individual Zn atom on the (211) surface of Mo by transition-state theory on r2SCAN+rVV10 (remark: this method missed its lab check on barriers; the program warned about an electronic state; the slab's magnetism may be an artefact) => rate per path of hopping in the easiest direction (25 °C) 3.3e+06 s⁻¹, rate per path of hopping in the easiest direction (100 °C) 4.9e+07 s⁻¹, rate per path of hopping in the easiest direction (250 °C) 1.1e+09 s⁻¹, rate per path of hopping in the easiest direction (400 °C) 6e+09 s⁻¹
a single Na adatom on Pd(100) by transition-state theory on RPBE with PBEsol's prefactor (remark: the same calculation in r2SCAN+rVV10 missed its lab check on barriers; the slab's magnetism may be an artefact) => rate per path of hopping in the easiest direction (25 °C) 7.4e+09 s⁻¹, rate per path of hopping in the easiest direction (100 °C) 2.3e+10 s⁻¹, rate per path of hopping in the easiest direction (250 °C) 8.6e+10 s⁻¹
single W adatom on the Cu_0.75Pt_0.25 top layer of Cu(111) by transition-state theory on PBEsol with r2SCAN+rVV10's prefactor (remark: not checked against measurements; the adatom is metastable, as it's lower once it enters or rearranges the surface; the added element's arrangement is assumed; only a scale, as the barrier is under 3 kT) => rate per path of hopping in the easiest direction (250 °C) 7.9e+10 s⁻¹, rate per path of hopping in the easiest direction (400 °C) 1.5e+11 s⁻¹
Co/ML-WS2 (single adatom) at 1.5% biaxial tension by transition-state theory on rev-vdW-DF2 with r2SCAN+rVV10's prefactor (remark: the same calculation in r2SCAN+rVV10 missed its lab check on barriers) => rate per path of hopping in the easiest direction (25 °C) 0.023 s⁻¹, rate per path of hopping in the easiest direction (100 °C) 17 s⁻¹, rate per path of hopping in the easiest direction (250 °C) 33000 s⁻¹, rate per path of hopping in the easiest direction (400 °C) 2.1e+06 s⁻¹
adsorbed In monomer on TiN(111) with a full NH overlayer that continues the N sublattice by transition-state theory on RPBE with r2SCAN+rVV10's prefactor (remark: the same calculation in r2SCAN+rVV10 missed its lab check on barriers; an idealized termination) => rate per path of hopping in the easiest direction (25 °C) 1.3e+09 s⁻¹, rate per path of hopping in the easiest direction (100 °C) 5.8e+09 s⁻¹, rate per path of hopping in the easiest direction (250 °C) 3.3e+10 s⁻¹, rate per path of hopping in the easiest direction (400 °C) 8.6e+10 s⁻¹
single Au adatom on 3% biaxially tensile-strained Al(111) by transition-state theory on r2SCAN+rVV10 (remark: not checked against measurements; only a scale, as the barrier is under 3 kT) => rate per path of hopping in the easiest direction (250 °C) 1.4e+11 s⁻¹, rate per path of hopping in the easiest direction (400 °C) 2.4e+11 s⁻¹
individual Pb adatom on the Ru(0001) slab with all fcc sites occupied by H atoms by transition-state theory on r2SCAN+rVV10 (remark: this method missed its lab check on barriers; the prefactor is assumed, and may be tenfold off; only a scale, as the barrier is under 3 kT) => rate per path of hopping in the easiest direction (25 °C) 7.3e+11 s⁻¹, rate per path of hopping in the easiest direction (100 °C) 1.4e+12 s⁻¹, rate per path of hopping in the easiest direction (250 °C) 3.2e+12 s⁻¹, rate per path of hopping in the easiest direction (400 °C) 5.4e+12 s⁻¹
individual Mg atom on the (110) surface of Ta by transition-state theory on PBEsol with r2SCAN+rVV10's prefactor (remark: the same calculation in r2SCAN+rVV10 missed its lab check on barriers; only a scale, as the barrier is under 3 kT) => rate per path of hopping in the easiest direction (250 °C) 1.2e+11 s⁻¹, rate per path of hopping in the easiest direction (400 °C) 2.1e+11 s⁻¹
individual S atom on the (0001) surface of Zr by transition-state theory on RPBE (remark: the same calculation in r2SCAN+rVV10 missed its lab check on barriers; the program warned about an electronic state; the slab's magnetism may be an artefact; the prefactor is assumed, and may be tenfold off) => rate per path of hopping in the easiest direction (25 °C) 8.3e+09 s⁻¹, rate per path of hopping in the easiest direction (100 °C) 3.9e+10 s⁻¹, rate per path of hopping in the easiest direction (250 °C) 2.5e+11 s⁻¹
one sodium atom adsorbed on a 1T-phase SnS2 monolayer by transition-state theory on HSE06//r2SCAN+rVV10 with r2SCAN+rVV10's prefactor (remark: the same calculation in r2SCAN+rVV10 missed its lab check on barriers; the program warned about an electronic state; may depend on the cell and k-mesh; only a scale, as the barrier is under 3 kT) => rate per path of hopping in the easiest direction (250 °C) 2.1e+11 s⁻¹, rate per path of hopping in the easiest direction (400 °C) 3.7e+11 s⁻¹
single Ti adatom on 1.5% biaxially tensile-strained W(110) by transition-state theory on r2SCAN+rVV10 (remark: not checked against measurements) => rate per path of hopping in the easiest direction (25 °C) 7100 s⁻¹, rate per path of hopping in the easiest direction (100 °C) 390000 s⁻¹, rate per path of hopping in the easiest direction (250 °C) 3.7e+07 s⁻¹, rate per path of hopping in the easiest direction (400 °C) 4.6e+08 s⁻¹
single zinc adatom on a bare ZrN(100) surface by transition-state theory on rev-vdW-DF2 with r2SCAN+rVV10's prefactor (remark: the same calculation in r2SCAN+rVV10 missed its lab check on barriers; the program warned about an electronic state; only a scale, as the barrier is under 3 kT) => rate per path of hopping in the easiest direction (25 °C) 1.3e+11 s⁻¹, rate per path of hopping in the easiest direction (100 °C) 2.3e+11 s⁻¹, rate per path of hopping in the easiest direction (250 °C) 4.3e+11 s⁻¹, rate per path of hopping in the easiest direction (400 °C) 6.1e+11 s⁻¹
isolated In adatom on F-passivated Si(111) with one F per top-layer Si atom by transition-state theory on r2SCAN+rVV10 (remark: this method missed its lab check on barriers; may depend on the cell and k-mesh; an idealized termination) => rate per path of hopping in the easiest direction (25 °C) 1.3e+10 s⁻¹, rate per path of hopping in the easiest direction (100 °C) 3.2e+10 s⁻¹
single sulfur adatom on a bare TiC(100) surface by transition-state theory on rev-vdW-DF2 with r2SCAN+rVV10's prefactor (remark: the same calculation in r2SCAN+rVV10 missed its lab check on barriers) => rate per path of hopping in the easiest direction (25 °C) 0.91 s⁻¹, rate per path of hopping in the easiest direction (100 °C) 220 s⁻¹, rate per path of hopping in the easiest direction (250 °C) 120000 s⁻¹, rate per path of hopping in the easiest direction (400 °C) 3.7e+06 s⁻¹
individual Os atom on the (0001) surface of Hf by transition-state theory on r2SCAN+rVV10 with PBEsol's prefactor (remark: this method missed its lab check on barriers; the program warned about an electronic state; the slab's magnetism may be an artefact) => rate per path of hopping in the easiest direction (25 °C) 2.5e+08 s⁻¹, rate per path of hopping in the easiest direction (100 °C) 1.7e+09 s⁻¹, rate per path of hopping in the easiest direction (250 °C) 1.4e+10 s⁻¹, rate per path of hopping in the easiest direction (400 °C) 4.7e+10 s⁻¹
a single Pd adatom on Os(0001) by transition-state theory on PBEsol with r2SCAN+rVV10's prefactor (remark: the same calculation in r2SCAN+rVV10 missed its lab check on barriers) => rate per path of hopping in the easiest direction (25 °C) 5.8e+08 s⁻¹, rate per path of hopping in the easiest direction (100 °C) 3e+09 s⁻¹, rate per path of hopping in the easiest direction (250 °C) 2e+10 s⁻¹, rate per path of hopping in the easiest direction (400 °C) 5.6e+10 s⁻¹